DFT results

Si: the Si(001) surface with 3 O added, structure 111b45 by PBEsol -> relative energy (starting structure = 0) -1.02 eV
HfO2: monoclinic HfO2 with 1 O and 4 H added, in charge state +2, structure bfb0ff by PBEsol -> relative energy (starting structure = 0) -0.28 eV